r2SCAN+rVV10 gives tetragonal Ba2 Bi1 O1 in I4/mcm an enthalpy of formation of -2.0 eV/atom.